Calculated properties

When a (111)-oriented Ag surface (14.4 Å thin film) is calculated with PBE, the average nearest-neighbor distance ⟨d_NN⟩ is 2.918 Å, the height difference between the highest and lowest nuclei in the film is 11.88 Å and the minimum nearest-neighbour distance is 2.917 Å.
When a (0001)-oriented hexagonal VSi₂ surface (8.5 Å thin film) is calculated with PBE, the average nearest-neighbor distance ⟨d_NN⟩ is 2.493 Å, the height difference between the highest and lowest nuclei in the film is 6.491 Å and the minimum nearest-neighbour distance is 2.452 Å.
When a (100)-oriented orthorhombic TaVO₅ surface (Pmn2₁, no. 31) (5.6 Å thin film) is calculated with PBE, the average nearest-neighbor distance ⟨d_NN⟩ is 1.765 Å, the height difference between the highest and lowest nuclei in the film is 4.947 Å and the minimum nearest-neighbour distance is 1.603 Å.
When a (010)-oriented monoclinic ScAlGaN₃ surface (C2/c, no. 15) (4.6 Å thin film) is calculated with PBE, the average nearest-neighbor distance ⟨d_NN⟩ is 2.063 Å, the height difference between the highest and lowest nuclei in the film is 2.973 Å and the minimum nearest-neighbour distance is 2.034 Å.